{"formula": "α-quartz GeO2", "sg": "P3121", "case": "interstitial Mg, in the lowest form on its migration path", "xc": "HSE06", "remark": "a rival form or path lies close; not checked against measurements", "charge-state +2 relaxation volume, Fermi level pinned to the valence band edge [Å^3]": -1.1, "relaxation volume in charge state +2 with the Fermi level at the conduction band minimum [Å^3]": 16.9}
{"formula": "zincblende GaAs", "sg": "F-43m, cubic", "case": "Se substituting for As next to Cu substituting for Ga, global-minimum configuration found for each charge state", "xc": "HSE06", "V_rel (q = 0) [Å^3]": -2.6, "(dE_f/dε_∥)_min over orientations, (001) biaxial strain, tension positive, q = 0 [meV/%]": -20, "(dE_f/dε_∥)_max over orientations, (001) biaxial strain, tension positive, q = 0 [meV/%]": 30, "strain sensitivity of the defect formation energy under [110] uniaxial tensile stress, signed minimum over orientations (q = 0) [meV/%]": -21, "rate of change of the formation energy with uniaxial-stress tensile strain along [110], q = 0, highest value over orientations [meV/%]": 35}
{"formula": "wurtzite GaN", "sg": "P63mc", "case": "F on N's site next to Ge on Ga's site, in its lowest form at each charge", "xc": "r2SCAN", "remark": "not checked against measurements", "charge-state +1 relaxation volume, Fermi level pinned to the valence band edge [Å^3]": 6.1, "relaxation volume in charge state +1 with the Fermi level at the conduction band minimum [Å^3]": 11.8, "strain derivative of the defect formation energy, dE_f/dε, for biaxial tension in the (001) plane, q = +1, E_F at the VBM [meV/%]": -169, "lowest slope of formation energy vs. tensile strain among defect orientations, uniaxial stress along [100], charge +1, Fermi level at the valence band maximum [meV/%]": -78, "max. dE_f/dε over orientations (uniaxial stress ∥ [100], tensile ε > 0, q = +1, E_F = E_VBM) [meV/%]": -16}
{"formula": "ordered Hf0.5Zr0.5O2", "sg": "Pc, monoclinic", "case": "Ta substituting for Hf next to Ga substituting for Hf, atomically ordered alloy, global-minimum geometry for each charge state q", "xc": "r2SCAN", "remark": "not checked against measurements", "V_rel (q = 0) [Å^3]": -4.0, "slope of the defect formation energy versus biaxial strain in the (001) plane (tensile positive) for charge state 0 [meV/%]": 54, "strain coefficient of the formation energy for uniaxial stress along [100], tension positive, charge state q = 0 [meV/%]": -17}
{"formula": "wurtzite AlN", "sg": "P63mc", "case": "Ca on Al's site next to Ge on Al's site, in its lowest form at each charge", "xc": "DD-r²SCAN", "remark": "not checked against measurements", "charge-state +1 relaxation volume, Fermi level pinned to the valence band edge [Å^3]": 12.4, "relaxation volume in charge state +1 with the Fermi level at the conduction band minimum [Å^3]": 19.4, "strain derivative of the defect formation energy, dE_f/dε, for biaxial tension in the (001) plane, q = +1, E_F at the VBM [meV/%]": -182, "lowest slope of formation energy vs. tensile strain among defect orientations, uniaxial stress along [100], charge +1, Fermi level at the valence band maximum [meV/%]": -77, "max. dE_f/dε over orientations (uniaxial stress ∥ [100], tensile ε > 0, q = +1, E_F = E_VBM) [meV/%]": -57}
{"formula": "Si-I", "case": "N interstitial defect next to a substitutional Sb atom, global-minimum configuration found for each charge state", "xc": "DD-r²SCAN", "charge-state +2 relaxation volume, Fermi level pinned to the valence band edge [Å^3]": 18.7, "relaxation volume in charge state +2 with the Fermi level at the conduction band minimum [Å^3]": 13.3, "lower bound over defect orientations of the formation energy change per unit tensile biaxial strain in the (001) plane, charge +2, Fermi level at VBM [meV/%]": -230, "maximum dE_f/dε over defect orientations for biaxial tensile strain in the (001) plane, q = +2, E_F at the VBM [meV/%]": 20, "lowest slope of formation energy vs. tensile strain among defect orientations, uniaxial stress along [110], charge +2, Fermi level at the valence band maximum [meV/%]": -117, "max. dE_f/dε over orientations (uniaxial stress ∥ [110], tensile ε > 0, q = +2, E_F = E_VBM) [meV/%]": 79}
{"formula": "C", "sg": "Fd-3m", "case": "O on C's site next to Sn on C's site, in its lowest form at each charge", "xc": "HSE06", "V_rel (q = 0) [Å^3]": 17.7, "(dE_f/dε_∥)_min over orientations, (001) biaxial strain, tension positive, q = 0 [meV/%]": -1075, "(dE_f/dε_∥)_max over orientations, (001) biaxial strain, tension positive, q = 0 [meV/%]": -591, "strain sensitivity of the defect formation energy under [110] uniaxial tensile stress, signed minimum over orientations (q = 0) [meV/%]": -626, "rate of change of the formation energy with uniaxial-stress tensile strain along [110], q = 0, highest value over orientations [meV/%]": -185}
{"formula": "bcc Nb", "case": "substitutional Mo atom", "xc": "PBEsol", "remark": "this method missed its lab check", "relaxation volume ΔV_rel [Å^3]": -2.6}
{"formula": "α-quartz SiO2", "sg": "P3221", "case": "As on Si's site next to Mg on Si's site, in its lowest form at each charge", "xc": "DD-r²SCAN", "remark": "not checked against measurements", "charge-state -1 relaxation volume, Fermi level pinned to the valence band edge [Å^3]": 12.9, "relaxation volume in charge state -1 with the Fermi level at the conduction band minimum [Å^3]": -7.8, "strain derivative of the defect formation energy, dE_f/dε, for biaxial tension in the (001) plane, q = -1, E_F at the VBM [meV/%]": -66, "lowest slope of formation energy vs. tensile strain among defect orientations, uniaxial stress along [100], charge -1, Fermi level at the valence band maximum [meV/%]": -52, "max. dE_f/dε over orientations (uniaxial stress ∥ [100], tensile ε > 0, q = -1, E_F = E_VBM) [meV/%]": 13}
{"formula": "beta-Si3N4", "case": "antisite Si on the N sublattice next to Al substituting for Si, global-minimum configuration found for each charge state", "xc": "DD-r²SCAN", "remark": "the pair may not be bound; not checked against measurements", "charge-state -2 relaxation volume, Fermi level pinned to the valence band edge [Å^3]": 14.9, "relaxation volume in charge state -2 with the Fermi level at the conduction band minimum [Å^3]": 10.4, "strain derivative of the defect formation energy, dE_f/dε, for biaxial tension in the (001) plane, q = -2, E_F at the VBM [meV/%]": -258, "lowest slope of formation energy vs. tensile strain among defect orientations, uniaxial stress along [100], charge -2, Fermi level at the valence band maximum [meV/%]": -182, "max. dE_f/dε over orientations (uniaxial stress ∥ [100], tensile ε > 0, q = -2, E_F = E_VBM) [meV/%]": 37}
{"formula": "monoclinic HfO2", "sg": "P21/c", "case": "Nb on Hf's site next to interstitial H, in its lowest form at each charge", "xc": "HSE06", "remark": "not checked against measurements", "charge-state -1 relaxation volume, Fermi level pinned to the valence band edge [Å^3]": 0.9, "relaxation volume in charge state -1 with the Fermi level at the conduction band minimum [Å^3]": 0.9}
{"formula": "TiSi2", "sg": "Fddd, orthorhombic", "case": "P diffusing interstitially, at rest P takes a site of Si and pushes that atom out, with a the shortest axis and c the longest, at the highest saddle for diffusion along [100], P next to 4 Si and 5 Ti, host Si displaced off the lattice sites", "xc": "r2SCAN", "remark": "rough, from a coarse k-mesh", "relaxation volume ΔV_rel [Å^3]": 16.7}